Computed values

## gallium nitride (GaN), complex of a calcium-for-gallium substitution and an indium-for-gallium substitution, charge +1, spin 1, about Cs symmetry, nucleus: Ga with 4 N at 1.93 to 1.95 Å, 4.67 Å from the atom with the most spin, mean of 2 alike
HSE06 results
remark: the sign means little, as η is near 1
quadrupole coupling eQVzz/h of ⁶⁹Ga: 5.07 MHz
field-gradient asymmetry η: 0.96